{"formula": "Mg2Si2P3As", "sg": "C2, #5", "xc": "HSE06", "calculated largest gap near E_F [eV]": 1.952, "calculated energy gap between occupied and unoccupied states [eV]": 1.952}
{"formula": "Na3Ba2CaSb2Bi", "sg": "Amm2, #38", "xc": "HSE12s", "remark": "doubtful: it includes the strain energy of another functional's geometry", "E_mix (ref. Na3Ba3Sb2Bi and Na3Ca3Sb2Bi, both P-62m) [meV/atom]": 2.562}
{"formula": "ZrTi3Nb3", "sg": "P21/m", "case": "(100) surface, 13.3 Å film", "xc": "r2SCAN", "density of electronic states g(E) within roughly 0.2 eV on either side of the Fermi level [states/eV per atom]": 1.151}
{"formula": "CrMn2Ni5", "sg": "I4/mmm, #139", "xc": "MEAM (force field)", "atomic volume [Å³ per atom]": 11.4}